B2 RhAl, -2% biaxial strain in the (110) plane by PBEsol -> electronic DOS in a window of about ±0.2 eV centered on the Fermi energy 0.308 states/eV per atom, average v_F 5.212 10⁵ m/s, strain-induced change in total energy 14.02 meV/atom, ⟨σ_∥⟩ (tension positive) -8.767 GPa
YIr2In (P63/mmc) by BEEF-vdW -> electronic DOS in a window of about ±0.2 eV centered on the Fermi energy 1.188 states/eV per atom
LuSe₃ (Cmcm) by vdW-DF2 -> electronic DOS in a window of about ±0.2 eV centered on the Fermi energy 0.178 states/eV per atom
WIrNi₄ (F-43m), -1.5% biaxial strain in the (001) plane, other dimensions held by LAK -> electronic DOS in a window of about ±0.2 eV centered on the Fermi energy 0.985 states/eV per atom
HfZrCSi (R3m) by r²SCAN -> electronic DOS in a window of about ±0.2 eV centered on the Fermi energy 0.346 states/eV per atom, average v_F 6.040 10⁵ m/s
Ir₃CuAl₄ (P2/m) by LDA -> electronic DOS in a window of about ±0.2 eV centered on the Fermi energy 0.350 states/eV per atom
Hf5Cr2N3 (R-3m) by r²SCAN -> electronic DOS in a window of about ±0.2 eV centered on the Fermi energy 0.456 states/eV per atom, spin polarisation near the Fermi level 40.28 %, largest on-site spin moment 3.132 Bohr magnetons
Cd₄GeTe₅ (R-3m) by r²SCAN -> electronic DOS in a window of about ±0.2 eV centered on the Fermi energy 0.215 states/eV per atom
Ca₂SnPbAsP (P4mm), +2% biaxial strain in the (001) plane by PBEsol -> electronic DOS in a window of about ±0.2 eV centered on the Fermi energy 0.243 states/eV per atom, strain-induced change in total energy 7.383 meV/atom, ⟨σ_∥⟩ (tension positive) 2.194 GPa
Ni₂AgCu₅ (Pmm2), -2% uniaxial strain along [100] by LDA -> electronic DOS in a window of about ±0.2 eV centered on the Fermi energy 0.499 states/eV per atom
V₂Al₅Fe (Cmmm), at 10 GPa by r²SCAN -> electronic DOS in a window of about ±0.2 eV centered on the Fermi energy 0.300 states/eV per atom, spin polarisation near the Fermi level -65.09 %, largest on-site spin moment 2.780 Bohr magnetons
fluorite-type PtSn₂ (Fm-3m), +2.25% shear strain between [110] and [001] by r²SCAN -> electronic DOS in a window of about ±0.2 eV centered on the Fermi energy 0.317 states/eV per atom, average v_F 9.237 10⁵ m/s, strain-induced change in total energy 0.931 meV/atom, τ 0.577 GPa